hybrid DFT (HSE06) predicts that YCu₄Rh₃(SO₄)₈ (#12) has a calculated E_gap of 1.80 eV.
DFT (r2SCAN) gives LiCa2Ge3 (Pnnm) a calculated E_gap of 0.00 eV.
G0W0 with spin-orbit coupling predicts that K₂NaGaAs₂ (#72) has a calculated E_gap of 1.99 eV.
hybrid DFT (HSE06) predicts that chalcopyrite zinc silicon diphosphide has a calculated E_gap of 2.00 eV. As measured, it has a band gap of 2.17 eV (chalcopyrite).
hybrid DFT (HSE06) gives sillenite Bi₁₂GeO₂₀ a calculated E_gap of 3.62 eV. Measurements on it find an optical gap of 3.0 eV (approximate absorption edge).
hybrid DFT (HSE06) gives KTlCO3 (C2/c) a calculated E_gap of 4.51 eV.
DFT (r2SCAN) gives SrCu₂GeSe₄ (#40) a calculated E_gap of 0.91 eV.
r²SCAN+U predicts that NdVO3 (P21/m) (remark: 4f levels left out) has a calculated E_gap of 1.37 eV.